Computed values

formula  system  functional  remark  log10 of the first-order rate constant in s⁻¹ for barrier crossing from the adsorbed state at 400 °C  log10 of the first-order rate constant in s⁻¹ for barrier crossing from the adsorbed state at 600 °C  log10 of the first-order rate constant in s⁻¹ for barrier crossing from the adsorbed state at 800 °C  log10 of the first-order rate constant in s⁻¹ for barrier crossing from the adsorbed state at 1000 °C
Si(110) (rest of the surface covered with H)  reaction Si(SiH3)4(g) → Si(SiH3)3* + SiH3* (dissociative adsorption) at two bonded surface atoms (bare Si and bare Si), 1.25 nm² cell  transition-state theory on r²SCAN+rVV10  this method missed its lab check on barriers  8.4  9.4  10.0  10.4